## ZnO (zinc oxide), point defect Pt_Zn, charge -1, spin 1/2, about Cs symmetry, nucleus: Zn with 4 O at 1.96 to 1.97 Å, 5.02 Å from the atom with the most spin
r2SCAN on HSE06 geometries results
remark: the isotropic part lacks core polarization
isotropic part of the zinc-67 hyperfine coupling: 7.09 MHz
axial hyperfine parameter b(⁶⁷Zn) (where A∥ = a + 2b): 0.59 MHz